Computed values

Pr2Zr2O5S2 in I4/mmm (under 7.5 GPa pressure) was studied in DFT (r2SCAN) (remark: doubtful: the cell isn't fully relaxed), where its magnetic moment per atom equals 0.36 μB per atom.

A15 V3Sn (-1.5% equibiaxial strain in (111), other strain components zero) was studied in rev-vdW-DF2 (remark: doubtful: the average over energy may be far from the value at the Fermi level itself, and can even change the other way), where its DOS within ~0.2 eV of EF equals 1.605 states/eV per atom.

CuAl2GeO6 in P-3m1 was studied in rev-vdW-DF2, where its formation energy from the elements equals -2.10 eV atom⁻¹.

zinc-blende SiGe in F-43m (ε_[001] = -3.6%, uniaxial) was studied in MACE-MPA-0 (machine-learned potential), where its cell volume per atom equals 21.4 Å3/atom.